Relaxed structures from a DFT study of Mn on Ga's site at the As core of the Lomer edge dislocation in GaAs (F-43m)

They can include metastable forms and reference structures, such as a clean host or a free molecule. Learned potentials proposed many of the starting structures, and made any amorphous part.

The defect in the dipole's cell (As280Ga279Mn, net moment 4.6 μB), relaxed in r2SCAN:
560
Lattice="19.9079 -20.1493 -2.0116 19.9108 20.1493 1.9971 0 0 16.0337" pbc="T T T"
Ga 19.957 -18 -0.009
As 22.05 -16.563 -0.011
As 18.083 -16.502 -0.009
Ga 24.441 -12.283 -0.011
Ga 20.45 -12.247 -0.01
Ga 16.551 -12.141 -0.008
Ga 12.634 -11.979 -0.006
As 26.515 -10.884 -0.01
As 18.537 -10.753 -0.009
As 22.461 -10.811 -0.011
As 10.616 -10.673 -0.004
As 14.641 -10.677 -0.008
Ga 8.626 -6.675 -0.002
Ga 12.601 -6.675 -0.007
Ga 16.506 -6.564 -0.009
Ga 20.378 -6.476 -0.01
Ga 24.396 -6.462 -0.009
Ga 28.506 -6.371 -0.025
Ga 32.546 -6.372 -0.026
As 10.616 -5.365 -0.004
As 6.721 -5.226 -0.002
As 14.508 -5.225 -0.006
As 18.361 -5.037 -0.008
As 22.324 -5.027 -0.008
As 26.369 -4.973 -0.003
As 34.682 -4.973 -0.005
As 30.526 -4.87 0.018
Ga 9.395 -1.242 -0.005
Ga 11.828 -1.243 -0.003
Ga 5.552 -0.823 -0.002
Ga 15.674 -0.822 -0.006
Ga 1.544 -0.741 -0.002
Ga 19.687 -0.741 -0.007
Ga 23.718 -0.696 -0.008
Ga 37.334 -0.695 -0.014
Ga 27.769 -0.613 0.005
Ga 33.282 -0.612 0.001
As 19.563 -19.399 1.996
Ga 18.3 -15.09 1.996
Ga 22.265 -15.14 1.994
As 20.336 -13.669 1.994
As 24.352 -13.738 1.993
As 16.479 -13.517 1.996
Ga 18.54 -9.36 1.995
Ga 22.468 -9.363 1.994
Ga 26.516 -9.386 1.993
Ga 30.525 -9.393 1.993
Ga 10.616 -9.331 2
Ga 14.634 -9.332 1.996
As 8.606 -8.016 2.002
As 12.627 -8.016 1.998
As 16.584 -7.932 1.996
As 20.479 -7.899 1.995
As 24.473 -7.927 1.994
As 28.516 -7.869 1.993
Ga 10.611 -4.034 2
Ga 6.839 -3.865 2.003
Ga 14.386 -3.864 1.997
Ga 18.159 -3.625 1.996
Ga 22.121 -3.594 1.995
Ga 26.206 -3.494 1.994
Ga 34.845 -3.493 1.991
Mn 30.527 -3.226 1.993
As 8.788 -2.517 1.998
As 12.438 -2.518 2.003
As 5.119 -2.214 2.002
As 16.109 -2.212 1.999
As 20.04 -2.144 1.997
As 24.035 -2.113 1.996
As 37.016 -2.113 1.99
As 28.155 -1.985 1.995
As 32.896 -1.983 1.991
Ga 8.187 1.909 2
Ga 13.039 1.908 2.001
Ga 4.06 2.099 2.002
Ga 17.17 2.098 1.999
Ga 21.184 2.149 1.998
Ga 25.117 2.215 1.997
Ga 35.937 2.216 1.989
Ga 28.796 2.672 1.993
Ga 32.258 2.675 1.992
As 10.615 3.104 2.001
As 6.245 3.466 2
As 14.985 3.462 2.002
As 19.09 3.584 2
As 23.059 3.646 1.998
As 26.773 3.93 1.995
As 34.282 3.932 1.991
As 30.526 4.276 1.993
Ga 8.605 7.721 2
Ga 12.629 7.72 2
Ga 16.7 7.864 2.001
Ga 20.692 7.9 1.999
Ga 24.591 8.007 1.997
Ga 28.51 8.17 1.994
As 10.617 9.243 2.001
As 14.626 9.264 2.001
As 18.68 9.335 2
As 22.605 9.394 1.998
As 26.503 9.472 1.997
Ga 24.635 13.584 1.997
Ga 16.747 13.687 2
Ga 20.763 13.672 1.998
As 18.818 15.122 1.999
As 22.779 15.11 1.997
Ga 19.955 -18.001 4
As 22.049 -16.563 3.998
As 18.082 -16.503 4.002
Ga 24.441 -12.283 3.997
Ga 20.449 -12.247 3.999
Ga 16.551 -12.141 4
Ga 12.633 -11.979 4.002
As 26.515 -10.884 3.996
As 18.537 -10.753 4
As 22.461 -10.811 3.997
As 10.616 -10.672 4.004
As 14.641 -10.677 4.001
Ga 8.626 -6.674 4.007
Ga 12.601 -6.675 4.001
Ga 16.506 -6.563 4
Ga 20.378 -6.475 3.999
Ga 24.396 -6.462 3.997
Ga 28.505 -6.371 4.011
Ga 32.547 -6.372 4.01
As 10.616 -5.365 4.005
As 6.721 -5.226 4.006
As 14.508 -5.224 4.002
As 18.362 -5.037 4
As 22.324 -5.026 3.998
As 26.369 -4.973 3.991
As 34.682 -4.973 3.988
As 30.526 -4.87 3.968
Ga 9.395 -1.242 4.004
Ga 11.829 -1.243 4.006
Ga 5.553 -0.823 4.006
Ga 15.674 -0.822 4.003
Ga 1.544 -0.741 4.007
Ga 19.687 -0.74 4.002
Ga 23.718 -0.696 4
Ga 37.334 -0.695 3.993
Ga 27.768 -0.612 3.984
Ga 33.283 -0.612 3.981
As 7.749 0.526 4.004
As 13.479 0.524 4.006
As 3.68 0.696 4.006
As 17.55 0.696 4.004
As 21.577 0.75 4.002
As 25.597 0.838 4.008
As 35.456 0.839 4
As 29.28 1.331 3.997
As 31.776 1.334 3.995
Ga 10.616 4.635 4.005
Ga 6.409 4.91 4.004
Ga 14.822 4.908 4.005
Ga 18.875 5.008 4.004
Ga 22.843 5.057 4.004
Ga 26.679 5.302 3.999
Ga 34.375 5.304 3.994
Ga 30.527 5.574 3.996
As 8.584 6.213 4.005
As 12.648 6.212 4.005
As 16.788 6.408 4.005
As 20.806 6.478 4.004
As 24.665 6.631 4.001
As 28.517 6.837 3.999
As 32.537 6.838 3.995
Ga 14.627 10.762 4.004
Ga 18.674 10.784 4.004
Ga 22.601 10.788 4.002
Ga 26.508 10.817 4.001
As 16.669 12.221 4.004
As 20.663 12.248 4.002
As 24.558 12.216 4.001
As 12.627 12.28 4.004
Ga 22.981 16.523 4.001
Ga 19.021 16.555 4.002
As 21.101 18.004 4
As 19.553 -19.402 6.003
Ga 18.298 -15.091 6.005
Ga 22.264 -15.141 6.002
As 20.335 -13.669 6.003
As 24.351 -13.739 6.001
As 16.478 -13.517 6.005
Ga 18.54 -9.36 6.004
Ga 22.466 -9.365 6.001
Ga 26.507 -9.398 6.005
Ga 10.616 -9.33 6.008
Ga 14.633 -9.332 6.004
As 8.606 -8.016 6.011
As 12.627 -8.016 6.006
As 16.584 -7.932 6.005
As 20.478 -7.899 6.004
As 24.471 -7.928 6
As 28.508 -7.886 6.003
Ga 10.611 -4.034 6.008
Ga 6.837 -3.865 6.011
Ga 14.388 -3.863 6.006
Ga 18.165 -3.625 6.004
Ga 22.137 -3.595 6.002
Ga 26.23 -3.521 5.994
Ga 34.822 -3.521 5.991
Ga 30.527 -3.417 5.973
As 8.787 -2.518 6.007
As 12.439 -2.518 6.012
As 5.115 -2.215 6.01
As 16.113 -2.213 6.007
As 20.05 -2.146 6.005
As 24.06 -2.115 6.002
As 36.99 -2.115 5.996
As 28.221 -2.022 5.987
As 32.83 -2.021 5.984
Ga 8.187 1.908 6.008
Ga 13.04 1.907 6.01
Ga 4.058 2.099 6.011
Ga 17.172 2.098 6.008
Ga 21.186 2.147 6.007
Ga 25.118 2.214 6.01
Ga 35.935 2.215 6.002
Ga 28.795 2.675 5.994
Ga 32.26 2.677 5.993
As 10.615 3.104 6.009
As 6.245 3.465 6.008
As 14.986 3.462 6.01
As 19.092 3.584 6.009
As 23.06 3.645 6.01
As 26.771 3.932 6.004
As 34.283 3.934 6
As 30.526 4.276 6.001
Ga 8.605 7.721 6.009
Ga 12.629 7.72 6.009
Ga 16.7 7.865 6.009
Ga 20.692 7.9 6.008
Ga 24.592 8.007 6.006
Ga 28.51 8.17 6.003
As 10.617 9.243 6.008
As 14.626 9.264 6.007
As 18.681 9.335 6.008
As 22.605 9.394 6.007
As 26.503 9.472 6.005
Ga 24.635 13.584 6.006
Ga 16.747 13.687 6.006
Ga 20.763 13.672 6.007
As 18.818 15.122 6.005
As 22.779 15.11 6.005
Ga 19.95 -18.003 8.008
As 22.045 -16.565 8.006
As 18.074 -16.509 8.007
Ga 24.437 -12.286 8.006
Ga 20.449 -12.247 8.007
Ga 16.55 -12.141 8.009
Ga 12.633 -11.978 8.011
As 26.512 -10.89 8.007
As 18.536 -10.753 8.008
As 22.46 -10.811 8.006
As 10.616 -10.671 8.013
As 14.64 -10.676 8.009
Ga 8.626 -6.674 8.015
Ga 12.602 -6.674 8.01
Ga 16.507 -6.563 8.009
Ga 20.379 -6.476 8.007
Ga 24.389 -6.469 8.005
Ga 28.474 -6.385 8.004
Ga 32.578 -6.386 8.003
As 10.616 -5.365 8.013
As 6.721 -5.225 8.015
As 14.509 -5.224 8.011
As 18.363 -5.036 8.009
As 22.325 -5.026 8.007
As 26.363 -4.975 8.003
As 34.688 -4.976 8.001
As 30.526 -4.859 8.011
Ga 9.395 -1.242 8.012
Ga 11.829 -1.243 8.014
Ga 5.549 -0.823 8.015
Ga 15.678 -0.822 8.011
Ga 1.536 -0.742 8.015
Ga 19.695 -0.742 8.01
Ga 23.734 -0.699 8.007
Ga 37.318 -0.699 8
Ga 27.824 -0.632 7.996
Ga 33.228 -0.632 7.993
As 7.747 0.525 8.012
As 13.481 0.523 8.014
As 3.675 0.695 8.014
As 17.555 0.694 8.012
As 21.588 0.747 8.01
As 25.624 0.821 8.008
As 35.429 0.822 8
As 29.283 1.34 8.003
As 31.772 1.342 8.002
Ga 10.616 4.633 8.013
Ga 6.408 4.909 8.013
Ga 14.823 4.907 8.014
Ga 18.877 5.007 8.013
Ga 22.844 5.056 8.013
Ga 26.681 5.303 8.007
Ga 34.374 5.305 8.003
Ga 30.527 5.574 8.005
As 8.583 6.211 8.012
As 12.649 6.21 8.013
As 16.789 6.407 8.013
As 20.807 6.477 8.013
As 24.665 6.631 8.01
As 28.518 6.838 8.007
As 32.536 6.838 8.004
Ga 10.617 10.746 8.016
Ga 14.636 10.751 8.016
Ga 18.676 10.783 8.012
Ga 22.602 10.788 8.011
Ga 26.509 10.817 8.009
As 16.671 12.22 8.01
As 20.664 12.248 8.011
As 24.558 12.216 8.01
As 12.635 12.262 8.014
Ga 22.975 16.523 8.009
Ga 19.006 16.554 8.008
As 21.091 18.003 8.008
As 19.552 -19.402 10.012
Ga 18.298 -15.092 10.009
Ga 22.262 -15.142 10.01
As 20.334 -13.67 10.009
As 24.349 -13.742 10.009
As 16.477 -13.517 10.013
Ga 18.54 -9.36 10.012
Ga 22.465 -9.366 10.01
Ga 26.506 -9.397 10.01
Ga 10.616 -9.33 10.017
Ga 14.633 -9.332 10.013
As 8.606 -8.016 10.019
As 12.627 -8.016 10.015
As 16.584 -7.932 10.013
As 20.478 -7.899 10.012
As 24.47 -7.929 10.011
As 28.512 -7.881 10.01
Ga 10.611 -4.033 10.017
Ga 6.837 -3.864 10.02
Ga 14.389 -3.863 10.014
Ga 18.167 -3.625 10.013
Ga 22.14 -3.596 10.012
Ga 26.231 -3.525 10.011
Ga 34.822 -3.525 10.008
Ga 30.526 -3.371 10.009
As 8.787 -2.517 10.015
As 12.439 -2.518 10.02
As 5.114 -2.215 10.019
As 16.114 -2.213 10.015
As 20.053 -2.146 10.014
As 24.065 -2.116 10.013
As 36.986 -2.116 10.007
As 28.226 -2.023 10.011
As 32.825 -2.023 10.008
Ga 8.185 1.907 10.017
Ga 13.041 1.906 10.018
Ga 4.055 2.097 10.018
Ga 17.175 2.096 10.016
Ga 21.191 2.145 10.014
Ga 25.13 2.203 10.014
Ga 35.924 2.205 10.006
Ga 28.794 2.674 10.01
Ga 32.26 2.676 10.009
As 10.615 3.102 10.017
As 6.242 3.464 10.016
As 14.988 3.461 10.018
As 19.095 3.582 10.017
As 23.068 3.639 10.015
As 26.772 3.932 10.012
As 34.282 3.933 10.008
As 30.526 4.275 10.01
Ga 8.603 7.716 10.018
Ga 12.631 7.716 10.018
Ga 16.703 7.861 10.018
Ga 20.693 7.901 10.016
Ga 24.592 8.007 10.014
Ga 28.51 8.171 10.011
As 10.617 9.237 10.018
As 14.629 9.258 10.018
As 18.681 9.335 10.017
As 22.606 9.394 10.015
As 26.503 9.472 10.014
Ga 24.634 13.585 10.014
Ga 16.754 13.68 10.015
Ga 20.763 13.672 10.015
As 18.816 15.122 10.014
As 22.778 15.111 10.014
Ga 19.954 -18.001 12.015
As 22.048 -16.564 12.014
As 18.082 -16.503 12.013
Ga 24.437 -12.287 12.013
Ga 20.448 -12.248 12.014
Ga 16.55 -12.141 12.017
Ga 12.633 -11.979 12.019
As 26.512 -10.89 12.013
As 18.536 -10.753 12.016
As 22.46 -10.812 12.014
As 10.616 -10.672 12.021
As 14.64 -10.677 12.017
Ga 8.626 -6.674 12.024
Ga 12.602 -6.674 12.018
Ga 16.507 -6.563 12.017
Ga 20.379 -6.476 12.016
Ga 24.389 -6.469 12.016
Ga 28.474 -6.386 12.016
Ga 32.577 -6.386 12.015
As 10.616 -5.365 12.021
As 6.721 -5.225 12.023
As 14.509 -5.224 12.019
As 18.363 -5.036 12.017
As 22.325 -5.026 12.017
As 26.363 -4.975 12.018
As 34.688 -4.976 12.016
As 30.526 -4.86 12.007
Ga 9.395 -1.242 12.021
Ga 11.829 -1.243 12.022
Ga 5.548 -0.823 12.023
Ga 15.678 -0.822 12.019
Ga 1.536 -0.742 12.024
Ga 19.695 -0.742 12.019
Ga 23.734 -0.699 12.019
Ga 37.318 -0.699 12.013
Ga 27.825 -0.633 12.027
Ga 33.228 -0.632 12.024
As 7.747 0.525 12.02
As 13.481 0.523 12.023
As 3.675 0.695 12.023
As 17.555 0.694 12.02
As 21.588 0.747 12.019
As 25.625 0.821 12.019
As 35.428 0.822 12.011
As 29.283 1.34 12.017
As 31.772 1.342 12.016
Ga 10.616 4.631 12.021
Ga 6.407 4.907 12.021
Ga 14.824 4.905 12.022
Ga 18.878 5.005 12.02
Ga 22.845 5.056 12.017
Ga 26.681 5.303 12.017
Ga 34.373 5.305 12.012
Ga 30.527 5.574 12.014
As 8.583 6.208 12.021
As 12.649 6.208 12.021
As 16.791 6.405 12.022
As 20.808 6.477 12.02
As 24.666 6.631 12.018
As 28.518 6.837 12.015
As 32.536 6.838 12.012
Ga 10.617 10.743 12.021
Ga 14.637 10.751 12.021
Ga 18.677 10.781 12.021
Ga 22.602 10.788 12.019
Ga 26.508 10.817 12.018
As 16.672 12.219 12.02
As 20.663 12.248 12.019
As 24.558 12.216 12.018
As 12.63 12.268 12.021
Ga 22.973 16.523 12.018
Ga 19.003 16.553 12.019
As 21.088 18.002 12.017
As 19.563 -19.399 14.02
Ga 18.299 -15.09 14.019
Ga 22.265 -15.14 14.019
As 20.335 -13.669 14.019
As 24.352 -13.739 14.018
As 16.478 -13.517 14.021
Ga 18.54 -9.36 14.02
Ga 22.465 -9.365 14.019
Ga 26.507 -9.398 14.015
Ga 10.616 -9.331 14.025
Ga 14.633 -9.332 14.021
As 8.606 -8.016 14.028
As 12.627 -8.016 14.023
As 16.584 -7.932 14.021
As 20.478 -7.899 14.02
As 24.471 -7.928 14.02
As 28.508 -7.887 14.016
Ga 10.611 -4.033 14.025
Ga 6.837 -3.864 14.028
Ga 14.388 -3.863 14.022
Ga 18.165 -3.625 14.022
Ga 22.137 -3.595 14.022
Ga 26.231 -3.521 14.028
Ga 34.822 -3.521 14.026
Ga 30.527 -3.42 14.046
As 8.787 -2.517 14.024
As 12.439 -2.518 14.028
As 5.115 -2.215 14.028
As 16.113 -2.213 14.024
As 20.051 -2.146 14.023
As 24.06 -2.116 14.023
As 36.99 -2.115 14.017
As 28.222 -2.022 14.035
As 32.829 -2.022 14.032
Ga 8.186 1.907 14.025
Ga 13.04 1.907 14.026
Ga 4.057 2.098 14.027
Ga 17.172 2.097 14.024
Ga 21.186 2.147 14.022
Ga 25.119 2.214 14.017
Ga 35.935 2.215 14.009
Ga 28.795 2.674 14.027
Ga 32.26 2.677 14.024
As 10.615 3.103 14.026
As 6.244 3.464 14.025
As 14.986 3.461 14.027
As 19.092 3.583 14.025
As 23.06 3.645 14.021
As 26.772 3.932 14.02
As 34.282 3.933 14.016
As 30.526 4.276 14.018
Ga 8.603 7.716 14.024
Ga 12.631 7.715 14.024
Ga 16.703 7.861 14.024
Ga 20.693 7.899 14.024
Ga 24.592 8.007 14.022
Ga 28.51 8.17 14.02
As 10.617 9.237 14.025
As 14.629 9.258 14.024
As 18.681 9.334 14.025
As 22.606 9.394 14.023
As 26.503 9.472 14.022
Ga 24.634 13.585 14.022
Ga 16.754 13.68 14.026
Ga 20.763 13.672 14.024
As 18.816 15.122 14.023
As 22.778 15.111 14.022
As 7.749 0.526 16.029
As 13.479 0.524 16.032
As 3.68 0.696 16.031
As 17.55 0.695 16.029
As 21.577 0.75 16.027
As 25.597 0.837 16.02
As 35.455 0.839 16.012
As 29.281 1.33 16.024
As 31.776 1.334 16.023
Ga 10.616 4.633 16.03
Ga 6.408 4.909 16.029
Ga 14.823 4.907 16.03
Ga 18.876 5.007 16.029
Ga 22.843 5.057 16.027
Ga 26.679 5.302 16.025
Ga 34.375 5.304 16.02
Ga 30.527 5.574 16.023
As 8.584 6.211 16.03
As 12.648 6.211 16.03
As 16.788 6.408 16.031
As 20.806 6.478 16.029
As 24.665 6.631 16.026
As 28.517 6.837 16.024
As 32.537 6.838 16.02
Ga 10.617 10.746 16.027
Ga 14.636 10.751 16.026
Ga 18.676 10.782 16.029
Ga 22.602 10.788 16.027
Ga 26.509 10.817 16.026
As 16.671 12.22 16.03
As 20.664 12.248 16.027
As 24.558 12.215 16.026
As 12.635 12.262 16.027
Ga 22.975 16.523 16.027
Ga 19.006 16.554 16.029
As 21.09 18.003 16.026
